Calculations on dissociation of adsorbed AlClF2 into AlF2* and Cl* on Al-terminated NiAl(100) with harmonic transition-state theory on optB88-vdW//rev-vdW-DF2 (remark: the same calculation in rev-vdW-DF2 missed its lab check on barriers) yield a decadic logarithm of the forward rate coefficient in s⁻¹ at 200 °C of 10.2, a decadic logarithm of the forward rate coefficient in s⁻¹ at 300 °C of 10.8, a decadic logarithm of the forward rate coefficient in s⁻¹ at 400 °C of 11.1, a log₁₀(k_−1/s⁻¹), reverse step, per site with θ = 1 for each reacting adsorbate, T = 300 °C of 10.5 and a log10 γ at 300 °C, γ = reaction probability per gas-surface collision of 0.0.

Calculations on SiH3N(CH3)2* → N(CH3)2* + SiH3* on Cp-precovered (1.9 nm⁻²) Co/Si-terminated CoSi(100) (surface cell area 1.56 nm²) with harmonic transition-state theory on RPBE//rev-vdW-DF2 (remark: it may split as it lands; may be too fast, as any rise to the separated fragments isn't counted) yield a decadic logarithm of the forward rate coefficient in s⁻¹ at 200 °C of 2.4, a decadic logarithm of the forward rate coefficient in s⁻¹ at 300 °C of 4.3 and a decadic logarithm of the forward rate coefficient in s⁻¹ at 400 °C of 5.7.

With harmonic transition-state theory on RPBE//rev-vdW-DF2, we obtain for the surface reaction CH3F* → CH3* + F* over η2-CuAl(001) (Al/Cu termination, b < c < a setting) a decadic logarithm of the forward rate coefficient in s⁻¹ at 200 °C of 9.9, a decadic logarithm of the forward rate coefficient in s⁻¹ at 300 °C of 10.5, a decadic logarithm of the forward rate coefficient in s⁻¹ at 400 °C of 10.9, a log₁₀(k_−1/s⁻¹), reverse step, per site with θ = 1 for each reacting adsorbate, T = 300 °C of -13.6 and a log10 γ at 300 °C, γ = reaction probability per gas-surface collision of -5.1.

With harmonic transition-state theory on optB88-vdW//rev-vdW-DF2, we obtain for the bond-breaking step MoO2Br2* → MoO2Br* + Br* on zinc-precovered molybdenum (110), 14.3 Zn nm⁻² (surface cell area 1.12 nm²) (remark: the same calculation in rev-vdW-DF2 missed its lab check on clean surfaces' barriers; may be too fast, as any rise to the separated fragments isn't counted) a decadic logarithm of the forward rate coefficient in s⁻¹ at 200 °C of 12.3, a decadic logarithm of the forward rate coefficient in s⁻¹ at 300 °C of 12.3 and a decadic logarithm of the forward rate coefficient in s⁻¹ at 400 °C of 12.4.

With harmonic transition-state theory on RPBE//rev-vdW-DF2, we obtain for the reaction Ir(cod)(Cp)* + O* → Ir(cyclo[CCHCHCHCH])(cod)* + OH* on Ir(211) (cod: 1,5-cyclooctadiene) (remark: an adsorbate's ring lies on the surface, and has nearly left its metal; the barrier may be far too high, as the path may not begin at the reactant's lowest pose) a log10 of the forward reaction rate per site in s⁻¹ at unit coverages and 200 °C of -4.3, a log10 of the forward reaction rate per site in s⁻¹ at unit coverages and 300 °C of -1.3, a log10 of the forward reaction rate per site in s⁻¹ at unit coverages and 400 °C of 0.8 and a log₁₀(k_−1/s⁻¹), reverse step, per site with θ = 1 for each reacting adsorbate, T = 300 °C of -10.8.

With harmonic transition-state theory on rev-vdW-DF2, we obtain for the reaction Rh(CH2CHCH2)(CO)2* + H* → Rh(CO)2* + CH3CHCH2* on the Rh(100) surface (remark: this method missed its lab check on barriers; the saddle is only one stage's, and another may be higher; DFT didn't follow the whole path) a log10 of the forward reaction rate per site in s⁻¹ at unit coverages and 200 °C of 5.1, a log10 of the forward reaction rate per site in s⁻¹ at unit coverages and 300 °C of 6.6, a log10 of the forward reaction rate per site in s⁻¹ at unit coverages and 400 °C of 7.6 and a log₁₀(k_−1/s⁻¹), reverse step, per site with θ = 1 for each reacting adsorbate, T = 300 °C of 7.0.

With harmonic transition-state theory on rev-vdW-DF2, we obtain for the reaction AlH(CH3)2* → Al(CH3)2* + H* on Al-terminated γ-TiAl(110) precovered with 8.8 Cl per nm² (surface cell area 1.37 nm²) (remark: this method missed its lab check on clean surfaces' barriers; the surface itself rearranges; the layer rearranges into a lower form than its reference; it may split as it lands; the layer has a lower arrangement that the search missed; counts from the reactant's rearranged layer; the top may be too high, as its layer is in a higher form than the reactant's; the search may have missed a lower arrangement of the layer; may include a further rebuilding of the surface; the layer is metastable) a decadic logarithm of the forward rate coefficient in s⁻¹ at 200 °C of 6.5, a decadic logarithm of the forward rate coefficient in s⁻¹ at 300 °C of 7.6 and a decadic logarithm of the forward rate coefficient in s⁻¹ at 400 °C of 8.4.

Calculations on the reaction Ru(cymene)(chd)* → Ru(cymene)* + chd* on Ru(0001) precovered with 5.0 O per nm² (1.59 nm² cell, chd: 1,3-cyclohexadiene, cymene: p-cymene) with harmonic transition-state theory on RPBE//rev-vdW-DF2 (remark: the barrier may be too high, as the path starts above the reactants' lowest state; the path may rise further; only an estimate, as no saddle converged; may be too fast, as any rise to the separated fragments isn't counted; the reactant is unbound in this method, so this means little) yield a decadic logarithm of the forward rate coefficient in s⁻¹ at 200 °C of -9.0, a decadic logarithm of the forward rate coefficient in s⁻¹ at 300 °C of -5.1 and a decadic logarithm of the forward rate coefficient in s⁻¹ at 400 °C of -2.4.

Calculations on the reaction Sc(N(CH3)2)* → Sc(CH3NCH2)* + H* on Sc/Si-terminated ScSi(010) (axes c < a < b) with harmonic transition-state theory on rev-vdW-DF2 (remark: this method missed its lab check on barriers; the barrier may be too low, as DFT didn't follow the whole path) yield a decadic logarithm of the forward rate coefficient in s⁻¹ at 200 °C of 7.7, a decadic logarithm of the forward rate coefficient in s⁻¹ at 300 °C of 8.6, a decadic logarithm of the forward rate coefficient in s⁻¹ at 400 °C of 9.2 and a log₁₀(k_−1/s⁻¹), reverse step, per site with θ = 1 for each reacting adsorbate, T = 300 °C of 3.9.

With harmonic transition-state theory on r2SCAN+rVV10//rev-vdW-DF2, we obtain for the reaction SiCl2N(C(CH3)(NCH3))(CH3)* → Me-amd* + SiCl2* on Co/Si-terminated CoSi2(110) (Me-amd: N,N'-dimethylacetamidinate) (remark: the same calculation in rev-vdW-DF2 missed its lab check on barriers) a decadic logarithm of the forward rate coefficient in s⁻¹ at 200 °C of 8.6, a decadic logarithm of the forward rate coefficient in s⁻¹ at 300 °C of 9.6, a decadic logarithm of the forward rate coefficient in s⁻¹ at 400 °C of 10.2 and a log₁₀(k_−1/s⁻¹), reverse step, per site with θ = 1 for each reacting adsorbate, T = 300 °C of 8.5.

Calculations on *CH2NH2 → *CHNH2 + *H on the Al/Ru-terminated RuAl(110) facet with harmonic transition-state theory on r2SCAN+rVV10//rev-vdW-DF2 (remark: the same calculation in rev-vdW-DF2 missed its lab check on barriers; the slab's lower magnetic state isn't used) yield a decadic logarithm of the forward rate coefficient in s⁻¹ at 200 °C of 11.7, a decadic logarithm of the forward rate coefficient in s⁻¹ at 300 °C of 11.9, a decadic logarithm of the forward rate coefficient in s⁻¹ at 400 °C of 12.0 and a log₁₀(k_−1/s⁻¹), reverse step, per site with θ = 1 for each reacting adsorbate, T = 300 °C of 7.1.

Calculations on the reaction SiH3SiH2* → SiH3* + SiH2* on Si-terminated IrSi(011) (axes b < a < c) precovered with 10.2 F per nm² (surface cell area 1.57 nm²) with harmonic transition-state theory on rev-vdW-DF2 (remark: this method missed its lab check on clean surfaces' barriers; the surface itself rearranges; the layer rearranges into a lower form than its reference; an adsorbed state may be short-lived; the layer has a lower arrangement that the search missed; counts from the reactant's rearranged layer; the top may be too high, as its layer is in a higher form than the reactant's; the search may have missed a lower arrangement of the layer; may include a further rebuilding of the surface; the barrier may be far too high, as the top wasn't joined to the reactant; no saddle, as the path falls straight to the products) yield a decadic logarithm of the forward rate coefficient in s⁻¹ at 200 °C of -5.2, a decadic logarithm of the forward rate coefficient in s⁻¹ at 300 °C of -2.3 and a decadic logarithm of the forward rate coefficient in s⁻¹ at 400 °C of -0.3.

With harmonic transition-state theory on r2SCAN+rVV10//rev-vdW-DF2, we obtain for the reaction CH3CHCH3* → CH3CCH3* + H* on Al/Cu-terminated θ-CuAl2(101) (remark: the same calculation in rev-vdW-DF2 missed its lab check on barriers) a decadic logarithm of the forward rate coefficient in s⁻¹ at 200 °C of 1.0, a decadic logarithm of the forward rate coefficient in s⁻¹ at 300 °C of 3.0, a decadic logarithm of the forward rate coefficient in s⁻¹ at 400 °C of 4.4 and a log₁₀(k_−1/s⁻¹), reverse step, per site with θ = 1 for each reacting adsorbate, T = 300 °C of 7.5.

Calculations on the loss of Cl from Al(N(CH3)2)Cl* forming Al(N(CH3)2)* and Cl* over Ni2Al3(10-11) (Al-terminated) with harmonic transition-state theory on optB88-vdW//rev-vdW-DF2 (remark: the same calculation in rev-vdW-DF2 missed its lab check on barriers) yield a decadic logarithm of the forward rate coefficient in s⁻¹ at 200 °C of 7.8, a decadic logarithm of the forward rate coefficient in s⁻¹ at 300 °C of 8.6, a decadic logarithm of the forward rate coefficient in s⁻¹ at 400 °C of 9.2 and a log₁₀(k_−1/s⁻¹), reverse step, per site with θ = 1 for each reacting adsorbate, T = 300 °C of 8.8.

With harmonic transition-state theory on rev-vdW-DF2, we obtain for the reaction Ni(cyclo[C(CHCH3)CHCHCHCH])* → Ni* + cyclo[C(CHCH3)CHCHCHCH]* on Ni-terminated δ-Ni2Si(100) (axes b < a < c) precovered with 15.3 Si per nm² (1.05 nm² cell) (remark: this method missed its lab check on clean surfaces' barriers; the saddle has no imaginary mode on a rigid slab; DFT didn't follow the whole path; the saddle is mainly another motion than the bond's breaking) a decadic logarithm of the forward rate coefficient in s⁻¹ at 200 °C of 4.4, a decadic logarithm of the forward rate coefficient in s⁻¹ at 300 °C of 5.8, a decadic logarithm of the forward rate coefficient in s⁻¹ at 400 °C of 6.9 and a log₁₀(k_−1/s⁻¹), reverse step, per site with θ = 1 for each reacting adsorbate, T = 300 °C of 5.6.

Calculations on SiH3N(CH3)2* splitting into N(CH3)2* and SiH3* on the (111) facet of C54-TiSi2, Si-terminated, with 8.8 Si per nm² preadsorbed (surface cell area 1.36 nm²) with harmonic transition-state theory on RPBE//rev-vdW-DF2 (remark: the reactant is unbound in this method, so this means little) yield a decadic logarithm of the forward rate coefficient in s⁻¹ at 200 °C of 5.5, a decadic logarithm of the forward rate coefficient in s⁻¹ at 300 °C of 6.6 and a decadic logarithm of the forward rate coefficient in s⁻¹ at 400 °C of 7.4.